{"compound": "CuSbSnS4", "space_group": "Imma", "system": "Hg_{Sb}, site fraction 1/4", "method": "LDA", "density of states within about 0.4 eV of the Fermi level [states/eV per atom]": 0.280}
{"compound": "SnGa3Cu4Sr2", "space_group": "P-4m2", "system": "V_{Cu}^{0} (site 1 of 3), simulation box of 30 atoms", "method": "SOGGA", "density of states within about 0.4 eV of the Fermi level [states/eV per atom]": 0.458}
{"compound": "NbPdSi", "space_group": "Pnma", "system": "Co substituting for Pd, 1 in 8", "method": "r2SCAN+rVV10", "density of states within about 0.4 eV of the Fermi level [states/eV per atom]": 0.536}
{"compound": "Pd3ZrGe2", "space_group": "Pmc2_1", "system": "Bi_{Ge} (next to 8 Pd and 1 Zr), site fraction 1/8", "method": "rMS-RPBEl", "density of states within about 0.4 eV of the Fermi level [states/eV per atom]": 0.548}
{"compound": "A15 Nb3Ge", "system": "Co_{Ge}, site fraction 1/8", "method": "r2SCAN", "density of states within about 0.4 eV of the Fermi level [states/eV per atom]": 1.001}
{"compound": "Ir2MgO6", "space_group": "P4_2/mnm", "system": "V_{Mg}^{0}, simulation box of 36 atoms", "method": "HSE06", "density of states within about 0.4 eV of the Fermi level [states/eV per atom]": 0.285}
{"compound": "ScPt6Al", "space_group": "P4/mmm", "system": "neutral Pt-on-Al antisite, 32-atom cell", "method": "PBEsol", "density of states within about 0.4 eV of the Fermi level [states/eV per atom]": 0.733}
{"compound": "Ge2SbSe3", "space_group": "P-1", "system": "V_{Ge}^{0} (3-fold site), simulation box of 36 atoms", "method": "r2SCAN", "density of states within about 0.4 eV of the Fermi level [states/eV per atom]": 0.261}